Calculated properties

Task: estimate the r²SCAN result for AlNi4Si3 in No. 6.
Answer: density 5.92 g/cm³, energy above competing phases 49 meV/atom, cohesive energy 5.01 eV/atom and states at Fermi level 0.23 per eV per atom

Task: estimate the r²SCAN result for NiZrP2 in No. 129.
Answer: density 6.07 g/cm³, energy above competing phases 26 meV/atom, cohesive energy 5.30 eV/atom and states at Fermi level 0.26 per eV per atom

Q: What does r²SCAN give for Cu7O3 in No. 12?
A: The volume is 13 Å³ per atom.

Q: What does r²SCAN give for Li5AsO in No. 62?
A: The formation energy is -1.3 eV per atom.

Task: estimate the r2SCAN+rVV10 result for vanadium disulfide in No. 119.
Answer: density 3.57 g/cm³, energy above competing phases 59 meV/atom, cohesive energy 4.70 eV/atom and states at Fermi level 0.36 per eV per atom

Q: What does derived from diffusion Monte Carlo on cohesion (with LDA's fixed nodes) and from the RPA on formation and cohesion (on r2SCAN's orbitals) give for β-silicon carbide?
A: The shortfall of the RPA's cohesive energy is 0.35 eV per atom.

Task: estimate the r²SCAN result for Nb2ZrO5 in No. 148 (remark: the magnetic order is undecided).
Answer: largest atomic moment 0.14 μB and magnetisation 0.02 T

Task: estimate the r²SCAN result for BiRaO3 in No. 146.
Answer: formation energy -1.8 eV per atom

Q: What does r2SCAN+rVV10 give for Rh2Se3 in No. 60?
A: The shear modulus is 69 GPa and the Young's modulus is 177 GPa.

Q: What does r²SCAN give for MnN2H4SO4 in No. 56?
A: The formation energy is -1.0 eV per atom.

Task: estimate the r²SCAN result for Mg2SnGeP4 in I-4.
Answer: net magnetic moment 0.0 μB per atom

Q: What does r²SCAN give for MoY2O6 in No. 13 (spin-restricted)?
A: The calculated band gap is 2.8 eV.

Task: estimate the r²SCAN result for Ta2MgN4 in No. 8.
Answer: volume 12 Å³ per atom

Task: estimate the r²SCAN result for YMo2N3 in P-31m.
Answer: density 7.32 g/cm³, energy above competing phases 35 meV/atom, cohesive energy 5.98 eV/atom and states at Fermi level 0.15 per eV per atom

Task: estimate the GGA-PBEsol result for Cu4Pd5Ni3 in No. 123 (remark: the magnetic order is undecided).
Answer: net magnetic moment 0.0 μB per atom

Task: estimate the r2SCAN+DMFT at 600 K with a fixed double counting, paramagnetic result for chromium germanium carbide MAX phase in No. 194 (double counting: fixed, bands: r2scan, kelvin: 600).
Answer: paramagnet's gap by DMFT 0.0 eV, paramagnet's largest lasting local moment along one axis by DMFT 0.59 μB and largest instantaneous local moment along one axis by DMFT 2.05 μB
Experimentally, Cr2GeC (Cr2AlC type, P63/mmc) has a band gap of 0 eV (a metal, no gap).